Calculated properties

triclinic NaBi₃O₂(AsO₄)₂ [#1]; r2SCAN shifted to the HSE06 gap; energy at which direct absorption first reaches 1 per micrometre: 4.48 eV; calculated offset of the absorption onset above the band gap: 0.45 eV; energy at which direct absorption first reaches 10 per micrometre: 5.01 eV; direct absorption coefficient at 589 nm: 0.00 per μm; ideal PCE at 0.5 μm absorber thickness (direct transitions only): 0.0 %
hexagonal Mn₃SbTe₃ [#176]; r2SCAN+rVV10; formation energy: -0.36 eV atom⁻¹
monoclinic intermetallic BaAgAl [#12]; r2SCAN; Bader partial charge averaged over Ba sites: 1.17 e; Bader partial charge averaged over Ag sites: -1.18 e; Bader partial charge averaged over Al sites: 0.01 e
orthorhombic Hf₄GeN₂ [#63]; r2SCAN; elastic modulus c44: 65.3 GPa; elastic modulus c55: 131 GPa; elastic modulus c66: 149 GPa
orthorhombic rubidium ruthenium chloride (RbRuCl₆) [#66]; HSE06; calculated direct band gap: 1.81 eV
cubic intermetallic RuRhGaSn [#216]; r2SCAN; Bader partial charge averaged over Ru sites: -0.61 e; Bader partial charge averaged over Rh sites: -0.69 e; Bader partial charge averaged over Ga sites: 0.55 e; Bader partial charge averaged over Sn sites: 0.75 e
tetragonal intermetallic NbV₂Sn [#123]; r2SCAN; volume: 17.0 A^3/atom
tetragonal CuGa₂O₄ (copper(II) gallate) [#91]; HSE06; calculated energy band gap: 3.51 eV [observed: CuGa2O4 (amorphous): optical gap 3.59 eV (film, as-deposited by RF sputtering, not crystallized, Tauc plot)]
monoclinic intermetallic NbCoRu [#12]; r2SCAN; electronic DOS at the Fermi energy: 0.69 per eV per atom
monoclinic NaTlAs₂O₆ [#15]; r2SCAN; volume: 15.9 A^3/atom
CeCBr [C2/m]; r2SCAN+rVV10; distance to the convex hull: 13 meV per atom; E_coh per atom: 5.77 eV atom⁻¹; volumetric mass density: 5.44 g/cc
orthorhombic dysprosium cobalt silicide (DyCoSi) [#62]; r2SCAN; Fermi-level DOS projected onto Dy 5d orbitals (per eV per Dy atom): 0.58; Fermi-level DOS projected onto Co 3d orbitals (per eV per Co atom): 0.82; Fermi-level DOS projected onto Si 3p orbitals (per eV per Si atom): 0.37
monoclinic CaV₂(HPO₄)(PO₄)₂ [#14]; r2SCAN+U; oxygen 2p occupation number per atom: 5.1; occupied O 2p band centre relative to the VBM: -4.53 eV
trigonal intermetallic CsRbSn₂Bi₂ [#156]; r2SCAN+rVV10; distance to the convex hull: 6 meV per atom; E_coh per atom: 2.64 eV atom⁻¹; volumetric mass density: 5.84 g/cc; DFT+SOC formation energy: -0.356 eV atom⁻¹
BaSrCuSi3 [Fmmm]; r2SCAN; L*: 69; a*: -5; CIELAB yellow-blue coordinate b*: -1; chroma (C*ab): 5
orthorhombic Ti₃CAs [#63]; r2SCAN; elastic modulus c11: 327 GPa; elastic modulus c12: 105 GPa; elastic modulus c13: 101 GPa; elastic modulus c22: 233 GPa; elastic modulus c23: 125 GPa; elastic modulus c33: 357 GPa